Computed values

ordered Zr0.2Ti0.8N [No. 87], uniaxially strained by -3% along [100]; PBEsol; density of states within about 0.2 eV of the Fermi level 0.412 states/eV per atom; energy relative to the unstrained cell 15.02 meV/atom; uniaxial stress, positive in tension -16.77 GPa
TaPtTe4 [No. 10]; r2SCAN+D3(BJ); density of states within about 0.2 eV of the Fermi level 0.561 states/eV per atom
Heusler MnFe2Al [No. 225]; PBEsol (remark: not the ground state; doubtful); density of states within about 0.2 eV of the Fermi level 0.448 states/eV per atom; spin polarisation near the Fermi level 82.11 %
ordered Zr0.5Ti0.5Si2 [No. 22], uniaxially strained by +1.6% along [010]; PBE; density of states within about 0.2 eV of the Fermi level 0.361 states/eV per atom; energy relative to the unstrained cell 2.907 meV/atom; uniaxial stress, positive in tension 4.005 GPa
In2B2N3As [No. 187]; LDA; density of states within about 0.2 eV of the Fermi level 0.287 states/eV per atom
SnCdSe2 [No. 123], uniaxially strained by -1.2% along [001]; PBE; density of states within about 0.2 eV of the Fermi level 0.193 states/eV per atom; energy relative to the unstrained cell 1.279 meV/atom; uniaxial stress, positive in tension -1.283 GPa
AuZn4Al5 [No. 8], keeping the AuCu4Al5 lattice; PBEsol; density of states within about 0.2 eV of the Fermi level 0.353 states/eV per atom
calcite-type FeCO3, +2% biaxial strain parallel to (11-20); PBEsol; density of states within about 0.2 eV of the Fermi level 0.850 states/eV per atom; spin polarisation near the Fermi level -100 %; largest spin moment on one atom 3.366 μB; energy relative to the unstrained cell 3.681 meV/atom; mean in-plane stress, positive in tension 3.160 GPa; vs lab value: unstrained FeCO3 (calcite type, R-3c): ordered moment = 5 μB (for Fe, neutron diffraction)
Fe2Pt3Ni3 [No. 99]; PBE; density of states within about 0.2 eV of the Fermi level 0.837 states/eV per atom; spin polarisation near the Fermi level -53.53 %; largest spin moment on one atom 3.066 μB
L12 AuCu3; PW91; density of states within about 0.2 eV of the Fermi level 0.292 states/eV per atom; shear modulus (Hill average) 45.82 GPa; Young's modulus (Hill average) 125.1 GPa; elastic constant C11 184.5 GPa; elastic constant C12 140.5 GPa; elastic constant C44 74.50 GPa; vs lab value: C11 = 190.7 GPa (single crystal), C12 = 138.3 GPa (fcc, single crystal, ordered), C44 = 66.3 GPa (single crystal); AuCu3 (fcc, Fm-3m): Young's modulus = 114.74 GPa (polycrystal)
TiNiGeSi [No. 6], uniaxial ε_[100] = +3%, ε⊥ = 0; TPSS; density of states within about 0.2 eV of the Fermi level 0.588 states/eV per atom
TaMo [No. 65]; r²SCAN; density of states within about 0.2 eV of the Fermi level 0.688 states/eV per atom; mean Fermi velocity 6.802 10⁵ m/s